Crystal, Symmetry, System, Theory, Remark, Result
Ta4WSe10, Cm, "two-dimensional crystal, 1-layer-thick film", r²SCAN+D3(BJ), -, mean distance to the nearest neighbour 2.571 Å; height between the outermost atoms 3.400 Å; lattice constant a 3.424 Å; lattice constant b 29.67 Å
SrPtAl2Si, I4mm, "neutral Sr interstitial, 25-atom cell", vdW-DF, -, density of states within about 0.4 eV of the Fermi level 0.332 states/eV per atom
MnZnF4, P2_1/c, "(010) slab, t_film = 9.6 Å", HSEsol, not the ground state, largest spin moment on one atom 4.652 μB
Y-124 (Ba2YCu4O8), -, "point defect Co_{Cu} (site 1 of 2), with 12.5% cobalt", DFT-r2SCAN, -, lattice constant a 3.852 Å; lattice constant b 27.29 Å; lattice constant c 3.856 Å; mean distance from the doped site to its 4 nearest neighbours 1.833 Å; change in volume per atom 0.777 %
MgWRh6, P4/mmm, -, DFT-r2SCAN, -, lattice constant a 5.444 Å; lattice constant c 3.809 Å
Nb3CN2, P-6m2, "point defect F_{N} (site 2 of 3), 1/16 substitution", r²SCAN+D3(BJ), -, density of states within about 0.4 eV of the Fermi level 0.310 states/eV per atom
Sr9Al8SnSi18, C2/m, well-separated dopants, r²SCAN+SOC, -, density of states within about 0.4 eV of the Fermi level 0.187 states/eV per atom
CrIr4, -, "(110) slab, thickness ≈ 8 Å, indexed as {210} in the underlying cubic cell", DFT-HSE06, -, net moment 0.65 μB/atom
Y7AuO12, P1, middle pair, DFT-HSE06, -, computed widest gap near the Fermi level 3.382 eV; computed gap between filled and empty levels 3.382 eV
Zr3NbS8, R-3m, "neutral S vacancy (next to 3 Zr), 24-atom cell", r²SCAN+rVV10, -, density of states within about 0.4 eV of the Fermi level 0.509 states/eV per atom
In5Al3As8, Pm, "neutral In vacancy (site 2 of 5), 32-atom cell, from the pure elements", MS-B86bl, doubtful: it includes the strain energy of another functional's geometry, defect formation energy 3.12 eV
Ca2LaAu2, P4/mbm, "(100) surface, 11.8 Å film", HISS, doubtful, density of states within about 0.2 eV of the Fermi level 0.577 states/eV per atom